DFT results

RPBE-D3//r2SCAN+rVV10 predicts that atomic Cl adsorbed on fluorinated anatase TiO2(001), with 4.7 terminal F per nm² (surface coverage 0.78 /nm²) (remark: not checked against measurements; distant slab atoms move, so it may depend on the cell's size; the real surface's reconstruction is left out) has an energy of adsorption, negative when adsorption is favorable of -0.43 eV and an adsorption energy referenced to half a gas-phase Cl2 molecule of 0.86 eV.